{"compound": "AgAsGe", "space_group": "P42/mmc", "method": "PET-OMAD-S (machine-learned potential)", "lowest zone-center optical phonon frequency (negative if imaginary) [cm^-1]": -62.25}
{"compound": "Mo2SSe3", "space_group": "P3m1", "system": "-1% biaxial strain in the (0001) plane", "method": "PBE+D3(BJ)", "V/N [Å³/atom]": 18.8}
{"compound": "BGa3Sb4", "space_group": "P3m1", "method": "DFT-PBE", "remark": "doubtful", "DOS near E_F (about ±0.2 eV) [states/eV per atom]": 0.058}
{"compound": "B1 sodium iodide", "system": "+1% biaxial strain in the (111) plane", "method": "DFT-PBEsol", "hole effective mass (harmonic mean over directions) [m0]": 0.734, "elastic strain energy [meV atom⁻¹]": 0.517, "mean in-plane stress σ_∥ (positive = tensile) [GPa]": 0.257}